DFT results

Within DFT (PBEsol), the Pt(Al) defect in alpha-Al2O3 in R-3c (charge -3, Pt relaxed off the site) is found to have an on-site force constant of Pt along the softest direction of 9.2 eV/Å², an on-site IFC of Pt (intermediate axis) of 15.0 eV/Å² and an on-site IFC of Pt (stiffest axis) of 37.1 eV/Å².